DFT results

Co4Ni3Ag (space group P2/m) / optPBE-vdW / DOS within ~0.4 eV of EF: 1.193 states/eV per atom / electron spin polarization in an energy window around EF: -71.36 % / largest local spin magnetic moment μ_spin: 1.712 μ_B
Ni10AlIn5 (space group Immm) / MACE-MPA-0 (machine-learned potential) / E_f: -0.14 eV/atom
Ni3InAl2, (110) film, about 8 Å thick (on the ordered crystal's own axes), with Mg for the outermost Al / PBEsol / E_vac − EF: 4.18 eV
Co2TaTi (110) (space group P4/mmm), 6.0 Å film / PBEsol / E_vac − EF: 4.38 eV